{"compound": "IrAl", "space_group": "Pm-3m", "system": "V on Ir's site at the antiphase boundary on (110), with a shift of 1/2[1-11], after sliding sideways from the ideal structure", "method": "PBEsol on r²SCAN geometries", "remark": "not checked against measurements", "segregation energy at the site closest to the fault plane (negative = bound) [eV]": 0.051}
{"compound": "B_Ni defect 1.4 Å beneath the Al-terminated (100) surface of NiAl", "system": "B shifts off the site during geometry optimization", "method": "r²SCAN+rVV10 on rescaled rev-vdW-DF2 geometries", "remark": "the same calculation in rev-vdW-DF2 missed its lab check on pure metals", "solute segregation energy (zero at the corresponding site 4.3 Å deep, negative where this site is more stable) [eV]": -1.83}
{"compound": "Ta (tantalum metal)", "space_group": "Im-3m", "system": "cobalt on a tantalum site at a coherent twin boundary (CTB) on (112), translated along the interface relative to the ideal geometry", "method": "PBEsol on r²SCAN geometries", "remark": "not checked against measurements; this method finds another magnetic state", "segregation energy at the site closest to the fault plane (negative = bound) [eV]": 0.036, "minimum segregation energy among sites near the fault, negative if attractive [eV]": 0.030}
{"compound": "Sc in place of one Si atom in the top plane of the Co/Si-terminated CoSi(100) surface", "method": "r²SCAN+rVV10 on rescaled rev-vdW-DF2 geometries", "remark": "the same calculation in rev-vdW-DF2 missed its lab check on pure metals; the slab may have a lower magnetic state", "solute segregation energy (zero at the corresponding site 4.4 Å deep, negative where this site is more stable) [eV]": -1.31}
{"compound": "Os (osmium)", "space_group": "P63/mmc", "system": "rhenium on an osmium site at an I2-type (0001) stacking fault", "method": "DFT (r2SCAN)", "remark": "not checked against measurements", "segregation energy at the site closest to the fault plane (negative = bound) [eV]": 0.053, "minimum segregation energy among sites near the fault, negative if attractive [eV]": -0.011}
{"compound": "AlN", "space_group": "F-43m", "system": "Ga on Al's site at the intrinsic stacking fault on (111), charge 0", "method": "PBEsol on rescaled r²SCAN geometries (VASP)", "remark": "not checked against measurements", "segregation energy at the site closest to the fault plane (negative = bound) [eV]": 0.060, "minimum segregation energy among sites near the fault, negative if attractive [eV]": 0.002}
{"compound": "Ag (elemental silver)", "space_group": "Fm-3m", "system": "tin on a silver site at a coherent twin boundary (CTB) on (111)", "method": "PBEsol on rescaled r²SCAN geometries (VASP)", "remark": "not checked against measurements", "segregation energy at the site closest to the fault plane (negative = bound) [eV]": -0.037}
{"compound": "H_Ni substitutional defect in the first atomic layer of the Ni-terminated δ-Ni2Si(100) surface", "system": "b < a < c, H at the edge of the vacancy, including the vacancy formation energy", "method": "RPBE on rescaled rev-vdW-DF2 geometries", "remark": "the same calculation in rev-vdW-DF2 missed its lab check on pure metals", "solute segregation energy (zero at the corresponding site 4.4 Å deep, negative where this site is more stable) [eV]": -1.39}
{"compound": "MnP-type RhSi(011) slab with one Nb-for-Si substitution 2.6 Å from its Si-terminated surface", "system": "shortest axis b, longest axis c", "method": "BEEF-vdW on rescaled rev-vdW-DF2 geometries", "remark": "the same calculation in rev-vdW-DF2 missed its lab check on pure metals; reference state: a whole plane shifted sideways, so it may depend on the slab's size", "solute segregation energy (zero at the corresponding site 4.2 Å deep, negative where this site is more stable) [eV]": -0.85}